Within r2SCAN+rVV10, PtVMoS6 [Cm] is found to have a D(E) averaged from about 0.2 eV below to about 0.2 eV above EF of 0.344 states/eV per atom.
Hf3Al [Pm-3n] was studied in r2SCAN+D3(BJ)-ATM, where its formation enthalpy equals -0.2 eV per atom.
Within hybrid DFT (HSE06), rhombohedral ReHgF6 [R-3, No. 148] is found to have a largest on-site spin moment of 1.039 Bohr magnetons.
tetragonal In2Cu2NiAuTa2 [P-4m2, No. 115] was studied in SevenNet-l3i5 (machine-learned potential) (remark: doubtful: it relaxed to a cell whose proportions differ from the given one's by over 8%), where its lowest q = 0 optical phonon frequency ν_opt (minus sign if imaginary) equals 54.31 cm-1.
Within HISS, tetragonal Cu4Ni2PtCo [I4mm, No. 107] is found to have a D(E) averaged from about 0.2 eV below to about 0.2 eV above EF of 0.277 states/eV per atom, a spin polarization P close to the Fermi level of -10.85 % and a largest on-site spin moment of 2.517 Bohr magnetons.
hexagonal ZrTi2C [P6_3/mmc, No. 194] was studied in PET-OMat-S (machine-learned potential), where its elastic tensor component C11 equals 159.7 GPa, its elastic tensor component C12 equals 160.3 GPa, its elastic tensor component C13 equals 60.58 GPa, its elastic tensor component C33 equals 155.3 GPa and its elastic tensor component C44 equals 23.69 GPa.
beta-acetonitrile (C2H3N) (4 GPa) was studied in r2SCAN+D3(BJ), where its directionally averaged hole effective mass (harmonic mean) equals 1.304 m0.
tetragonal Ca3AsClBr2 [P4/mmm, No. 123] was studied in DFT (LDA), where its G_Hill equals 27.29 GPa, its polycrystalline Young's modulus (Hill) equals 67.82 GPa, its elastic tensor component C11 equals 108.3 GPa, its elastic tensor component C12 equals 13.64 GPa and its elastic tensor component C13 equals 11.98 GPa.
Sc2GeTe [I-42d] was studied in PET-OMat-S (machine-learned potential) (remark: without LO-TO splitting), where its maximum zone-center phonon frequency (no LO-TO splitting) equals 255 cm-1.
tetragonal CuNi4La2Si3 [P-4m2, No. 115] ((110) biaxial strain, ε = -1.5%) was studied in SevenNet-0 (machine-learned potential), where its strain energy equals 2.228 meV/atom and its average in-plane stress (σxx + σyy)/2 (tensile > 0) equals -1.452 GPa.
tetragonal ZnAuNi2 [I4/mmm, No. 139] ((001) biaxial strain, ε = -2.25%) was studied in PET-OMat-S (machine-learned potential), where its strain energy equals 4.284 meV/atom and its average in-plane stress (σxx + σyy)/2 (tensile > 0) equals -2.197 GPa.
dimorphite (As4S3) was studied in r2SCAN+D3(BJ), where its directionally averaged hole effective mass (harmonic mean) equals 2.329 m0.
Within r2SCAN0, trigonal Ga3InAs3Sb [P3m1, No. 156] (remark: doubtful) is found to have a theoretical smallest direct gap of 0.822 eV.
Within DFT (r2SCAN), tetragonal Cd3SnSe4 [I4/mmm, No. 139] is found to have a unit-cell parameter a of 5.782 angstrom, a c of 11.47 angstrom, a D_calc of 6.681 g cm⁻³, a mean nearest-neighbor separation of 2.843 angstrom, a shortest center-to-vertex distance in the Cd coordination polyhedron of 2.794 angstrom and a longest Cd–X distance (X = first-shell neighbor) of 2.892 angstrom.
Within DFT (r2SCAN), orthorhombic SnSi3O8 [Immm, No. 71] is found to have a unit-cell parameter a of 5.645 angstrom, a lattice parameter b of 6.039 angstrom, a c of 6.248 angstrom, a D_calc of 5.160 g cm⁻³, a mean nearest-neighbor separation of 1.799 angstrom and a shortest center-to-vertex distance in the Si coordination polyhedron of 1.755 angstrom.
orthorhombic AlNi6Fe5 [Immm, No. 71] (uniaxial [001] strain of +1.5%) was studied in DFT (PBEsol), where its atomic volume equals 11 Å^3/atom.